According to HISS+SOC, trigonal Al3PSb2 (P3m1) (fixed Ga3PSb2 cell) has a theoretical band gap of 1.19 eV.
At the DFT (LDA) level, CsLaSe2 (P-3m1) shows an effective mass of electrons of 0.55 mₑ.